Calculated properties

## Si-Br cleavage in SiH(SiH3)2-Br by F⁻ (halogen-etched Si cluster model, aqueous), 3 further explicit waters, etchant at 1 mol/L, associative path
ωB97M-V/SMD//B3LYP-D4 results
remark: this method missed its lab check; no saddle was found, so a constrained structure stands in for it
electronic energy of TS2 (Si-Br bond cleavage) relative to the separated reactants: -112.7 kJ mol⁻¹

## wet-etch step in which aqueous OH⁻ breaks the SiH-Si bond at a Si(111)-like corner of the H-capped Si10 cage, 3 further explicit waters, etchant at 1 mol/L, associative path
ωB97M-V/SMD//B3LYP-D4 results
remark: this method missed its lab check; no saddle was found, so a constrained structure stands in for it
E_elec of the Si–Si cleavage transition state TS2 relative to the sum of the isolated reactant energies: -45.6 kJ mol⁻¹